Computed values

Within r2SCAN+rVV10, La$_{6}$P$_{2}$SeS$_{3}$ (C2/m) is found to have an atomic volume of 26.5 Å^3/atom.
Rb$_{4}$Tb$_{3}$BiS$_{8}$ (R-3m) was studied in r2SCAN+rVV10, where its atomic volume equals 27.5 Å^3/atom.
NaPb$_{2}$InI$_{6}$ (R3) was studied in r2SCAN+rVV10, where its atomic volume equals 42.5 Å^3/atom.
NiGa$_{2}$Se$_{4}$ (P1) was studied in r2SCAN, where its atomic volume equals 23.8 Å^3/atom.